Calculated properties

transition-state theory on r2SCAN+rVV10 gives the reaction N-H* + MoF6 → N-MoF5* + HF on a-Si₂N₂O with NH₂, OH and NH surface densities of 1.7, 3.4 and 3.4 nm⁻² (10 Pa gas pressure, 1.18 nm² cell) (remark: this method missed its lab check on sticking probabilities; includes a surface proton's move; its edge-sharing tetrahedra may be unusually reactive; one patch of a glass that a learned potential made; the slab has a lower form; with estimated vibrations) a log10 of the pre-exponential factor for the reaction from the adsorbed state in s⁻¹ at 250 °C of 13.1 and a log10[k(250 °C)/s⁻¹] for the adsorbed precursor state reacting of 3.3.

LAK on r2SCAN geometries predicts that a Zn atom (bonded to 4 O; 2.49 Å from the defect) at interstitial H (charge +1; as a hydroxyl; nearest metals Zn at 2.2 Å, Zn at 2.4 Å, Ga at 2.4 Å, Zn at 2.5 Å and Zn at 2.5 Å) in amorphous multicomponent oxide with In, Ga and Zn cations in a mole ratio of 1:3:2 (remark: such values missed their lab check; a learned potential made the glass) has a ⁶⁷Zn NMR quadrupolar coupling parameter C_Q of 26.5 MHz.

HSE06 on r2SCAN+rVV10 geometries gives Dy-doped monoclinic ZrO₂ (P21/c) with Dy on 6.25% of cation sites and charge-compensating vacancies on 1.56% of O sites (σ = 0, single SQS configuration, Zr₃₀Dy₂O₆₃) (remark: not checked against measurements) a total energy difference with respect to the polar Pca2_1 polymorph of -55.6 meV per formula unit.

rev-vdW-DF2 predicts that isolated hafnium adatom on an unsupported 2H-WS₂ monolayer has a most stable charge state for EF at midgap of 1 e.

LDA gives BaZrO₃ crystallized in a perovskite lattice (epitaxial (001) film, -1% in-plane biaxial strain, I4/mcm symmetry) (remark: not checked against measurements) a deformation energy vs. the unstressed lattice of 9.0 meV per formula unit and a mean biaxial stress (negative if compressive) of -2.6 GPa.

PBEsol ΔSCF on r2SCAN+rVV10 geometries predicts that an O atom (bonded to H and C; O-C 1.42 Å) of gaseous ethylene glycol (free molecule) has an O 1s ionization potential (IP, relative to vacuum, aligned to one experimental line) of 538.69 eV and a ΔEB(O 1s) relative to O bound to 2 H in H₂O(g) of -1.21 eV.

r2SCAN+rVV10 predicts that the ligand transfer F* + HI → I* + HF, which hands I to a top Al atom (originally bonded to 3 O and 3 F) on fluorinated (0001)-oriented alpha-phase Al₂O₃, fluorine areal density 15.3×10¹⁴ cm⁻² (1.37 nm² surface cell) has a ZPE correction to Ea (from the adsorbed state) of 0.06 eV, a zero-point vibrational energy correction to the TS energy, with separated reactants as the zero of energy of 0.08 eV, a zero-point correction to the adsorption energy before reaction of 0.02 eV and a ZPE correction to the reaction energy (separated reactants → separated products) of 0.04 eV.

optB88-vdW//r2SCAN+rVV10 gives the reaction Ru(tmm)(CO)3 → C7H5O3Ru* + H* (by C-H scission; Ru(tmm)(CO)3 = tricarbonyl(trimethylenemethane)ruthenium) at a full inhibitor layer of butanal (bound by butanal → C4H7O* + ½ H2; 3.8 per nm²) on bare Ru(0001) slab (1.57 nm² supercell) (remark: not checked against measurements; the inhibitors move aside, over an unknown barrier) a TS energy relative to separated reactants of 0.39 eV, a reaction barrier from the adsorbed state of 1.12 eV, an inhibitor-induced shift in transition-state energy (inhibited minus uninhibited surface, each at its best site) of 3.11 eV and a reaction energy to the adsorbed products, relative to the separated reactants of -0.23 eV.

PBEsol predicts that the band of the antisymmetric N-H stretch of NH2 bonded to Mo (one mode per cell) at the reacting site after the step N-MoCl4* + NH3 → N-MoCl3(NH2)* + HCl (earlier: MoCl5 binds at N-H and loses Cl as HCl; one surface proton had also moved) on β-Si₃N₄(0001) with 6.0 NH₂/nm² and 6.0 NH/nm² (cell area 1.5 nm²) (remark: not checked against measurements; the product may have lower forms) has an IR intensity per cell from the dynamic dipole normal to the surface of 0.0 km/mol.

CCSD(T)//ωB97X-D3(BJ) predicts that dissociative electron attachment to gas-phase SnHCl₃ yielding Cl⁻ and SnHCl₂ (remark: not checked against measurements) has an Eth (thermochemical, 0 K) of 0.24 eV.

DD-PBE0 gives a single H2O inserted into amorphous In-Ga-Zn oxide (2:1:1 cation ratio) as an intact molecule or an OH pair (at a site beside a void where it rests at charge 0 as two hydroxyls, with O bonded to In at 2.15 Å, In at 2.18 Å, In at 2.45 Å, and O bonded to Zn at 1.95 Å, In at 2.11 Å, Fermi level at the conduction band minimum, against water vapour) (remark: a learned potential made the glass; not checked against measurements, and a related check on crystals missed; without dispersion; one site in one model) a formation energy at charge 0 of -0.67 eV.

LDA on r2SCAN+rVV10 geometries predicts that a Pca2_1 ZrO₂ (110) slab in vacuum (8 cation layers) (polar c axis, coverage of 4 H₂O per 37 Å² on each face) (remark: not checked against measurements) has an excess energy over the bulk monoclinic (P21/c) polymorph and free H₂O molecules at 0 K of -292.3 meV per cation and a bulk energy of the parent phase with respect to monoclinic P21/c bulk of 40.1 meV per cation.

PBE0-D3(BJ) predicts that the gas-phase reaction IrCp(CO)(SMe2) → IrCp(CO) + Me2S has a length of the Ir-S bond to the dissociating ligand before dissociation of 2.249 angstrom, a total Wiberg-Mayer bond index to the leaving ligand of 0.61, a compliance-based force constant of the bond that breaks of 212 N/m, an atoms-in-molecules (AIM) charge on the leaving ligand in the reactant of 0.18 e and a De to unrelaxed fragments of 236 kJ mol⁻¹.

rev-vdW-DF2 gives HCN* decomposition to CH* + N* on the N termination of ε-TaN(101̄1) (remark: the barrier may be too low, as DFT didn't follow the whole path) a transition-state C–N bond length for the bond being broken of 2.31 angstrom, a ν_imag of the transition state (magnitude, slab frozen) of 266 cm⁻¹, a net charge on the adsorbate at the saddle point (Bader partitioning) of -2.02 e and a zero-point energy contribution to the forward activation barrier of -0.07 eV.

rev-vdW-DF2//r2SCAN+rVV10 gives the reaction SiMe3(NMe2) → SiMe3* + NMe2* (dissociative adsorption) on bare amorphous HfO2 (1.19 nm² cell) (remark: r2SCAN+rVV10 missed its lab check on barriers; one patch of a glass that a learned potential made) a reaction barrier with respect to the adsorbed initial state of 0.77 eV, an ETS relative to the separated reactants of -0.74 eV, a reverse activation energy of 1.30 eV and an effective activation barrier E_eff (maximum height of any state above any preceding state) of 0.77 eV.

r2SCAN ΔSCF on r2SCAN+rVV10 geometries gives a C atom (in C6H16NSi; bonded to H, 2 C and N; one of 2 alike) of reacted SiH3(NiPr2) (split into C6H16NSi (on Si) and H (on Si)) on bare Si(100), with buckled dimers (p(2×2)) (coverage 0.85 per nm²) (remark: not checked against measurements; other products may be lower) a core-level C 1s binding-energy shift (relative to C bonded to H, N and 2 C in gaseous SiH3(NiPr2)) of -0.05 eV, an initial-state part of the C 1s shift (relative to C bonded to H, N and 2 C in gaseous SiH3(NiPr2)) of 1.71 eV and a final-state (screening) part of the C 1s shift (relative to C bonded to H, N and 2 C in gaseous SiH3(NiPr2)) of -1.76 eV.

LAK on r2SCAN geometries gives a Zn atom (bonded to 4 O; 3.81 Å from the defect) at an O vacancy holding two H (charge 0; as two H on metals; the missing O was bonded to 3 Ga; nearest metals Ga at 1.6 Å, Ga at 2.2 Å, Ga at 3.1 Å, Zn at 3.2 Å and Ga at 3.3 Å) in amorphous Ga-Zn oxide (Ga:Zn = 2:1) (remark: such values missed their lab check; a learned potential made the glass) a ⁶⁷Zn NMR quadrupolar coupling parameter C_Q of 22.1 MHz.

HSE06 at r2SCAN's lattice gives nitrogen substituting for oxygen (N_O) in anatase TiO₂ (space group I4₁/amd) (charge -1, C2v symmetry, local vibrational mode: the only one) (remark: its lab check passed, but had no case like this; may lie within the host's longitudinal optical band) a harmonic wavenumber of 916 cm⁻¹.

HSE06 on r2SCAN geometries gives a Ga atom (bonded to 4 O at 1.81 to 1.90 Å) in amorphous multicomponent oxide with In, Ga and Zn cations in a mole ratio of 2:2:1 (quenched structure 5, no defects) (remark: such values missed their lab check; a learned potential made the glass; the sign means little, as η is near 1) a ⁷¹Ga quadrupole coupling constant (C_Q) of 22.4 MHz.

r2SCAN with semicore states predicts that an O atom (bonded to 1 In and 3 Zn at 1.95 to 2.28 Å) in amorphous In-Zn oxide (In:Zn = 1:3) (defect-free, quenched sample 4) (remark: such values missed their lab check; a learned potential made the glass) has a ¹⁷O C_Q of 3.25 MHz.

PBE0-D3(BJ)//ωB97X-D3(BJ) predicts that gaseous WHCl4⁻ (triplet, anion of: tetrachlorohydridotungsten) (remark: the singlet is spin-contaminated, so the true gap is probably about twice this) has a triplet-to-singlet electronic energy change of 0.36 eV.

TASK predicts that interstitial H near the interface of SiO2 on Si(110) (0.2 Å into the Si from interface 1, bonded to 1 Si at charge +1, bonded to 1 Si at charge -1) (remark: one site in one model; a metastable level in HSE06; its depth differs with its charge; the same calculation in HSE06 missed its lab check) has an Et − Ev (0/-1), Si of 0.22 eV.

PBE0-D3(BJ)//ωB97X-D3(BJ) predicts that the reaction Si(O)H(g) + e⁻ → SiH⁺(g) + O⁻(g) + e⁻ (remark: not checked against measurements) has an Eth (thermochemical, 0 K) of 12.61 eV.

harmonic transition-state theory on rev-vdW-DF2 predicts that the NH₂NH* fragmentation step giving NH₂* + NH* on an Ir(111) slab (remark: this method missed its lab check on barriers) has a 200 °C forward rate constant, log10(k/s⁻¹) of 7.7, a 300 °C forward rate constant, log10(k/s⁻¹) of 8.8, a 400 °C forward rate constant, log10(k/s⁻¹) of 9.5 and a common logarithm of the rate constant of the back reaction in s⁻¹ per site, at 300 °C and unit coverages of -1.3.